First-principles data

| crystal | space group | case | theory | remark | result | measured |
|---|---|---|---|---|---|---|
| monoclinic Y7Ni4SbF32 | Cm, no. 8 | - | r²SCAN+U | - | calculated energy gap 5.05 eV | - |
| GeS2 | R-3m | no spin | HSE06+D3 | - | calculated energy gap 1.12 eV | GeS2 (amorphous): optical gap = 3.15 eV |
| hexagonal Dy3Hg5Tl(10-10) | P6_3/mcm, no. 193 | - | r2SCAN meta-GGA | - | molecular H2 adsorption energy (DFT, r2SCAN) -0.24 eV | - |
| orthorhombic HfZr2N | Cmc2_1, no. 36 | - | r2SCAN meta-GGA | - | G 78 GPa; elastic modulus 198 GPa | - |
| MoSi2-type Zr2Pd | I4/mmm, no. 139 | - | the RPA on formation and cohesion (on r²SCAN's orbitals) | from hcp Zr | formation energy in the random phase approximation -0.50 eV atom⁻¹ | - |
| orthorhombic RbInH2 | Cmcm, no. 63 | - | G0W0 with spin-orbit coupling | - | calculated energy gap 2.00 eV | - |
| tetragonal Ag2BeSiTe4 | I-4, no. 82 | carriers: electrons | HSE06 with spin-orbit coupling where it matters, at 300 K | - | electron density-of-states effective mass (HSE06) 0.58 m_e | - |
| trigonal Bi2Ge2Se5(0001) | P-3m1, no. 164 | - | the study of adsorption in HSE06 (starting from r²SCAN's structures) | - | E_ads of CO (HSE06) 0.03 eV | - |
| tetragonal KAuO | I4/mmm, no. 139 | - | r²SCAN+rVV10 | - | volumetric mass density 6.63 g/cm3; energy relative to competing phases -19 meV per atom; cohesion energy 3.47 eV atom⁻¹ | - |
| LiPrP | P63/mmc | - | r²SCAN+rVV10 | 4f moments left out | magnetic moment 0.19 μB/atom | - |
| triclinic CaTaO4 | P-1, no. 2 | - | r²SCAN+rVV10 | - | magnetic moment 0.00 μB/atom | - |
| monoclinic Cd2TeO5 | C2/c, no. 15 | - | r2SCAN meta-GGA | - | r2SCAN high-frequency relative permittivity 4.32 | - |
| wurtzite beryllium monoxide | P6_3mc, no. 186 | - | r2SCAN meta-GGA | - | G 167 GPa; elastic modulus 402 GPa | shear modulus = 165 GPa (293 K, polycrystal average from single-crystal data), Young's modulus = 300 GPa (ceramic of density 2.80) |
| orthorhombic NaHoHf2O6 | Imm2, no. 44 | - | HSE06 hybrid DFT | 4f levels left out | calculated smallest direct gap 6.01 eV | - |
| rhombohedral NaLuTe2 | R-3m, no. 166 | - | r²SCAN+rVV10 | - | bulk modulus B0 36 GPa | - |
| tetragonal MgBeSe2 | I-42d, no. 122 | - | r²SCAN+rVV10 | - | volumetric mass density 3.76 g/cm3; energy relative to competing phases 53 meV per atom; cohesion energy 3.93 eV atom⁻¹ | - |